DFT results

[GGA-PBEsol] CdPt2Sr2 (Immm), (100) slab, 6.8-Å-thick slab: E_vac − EF = 3.19 eV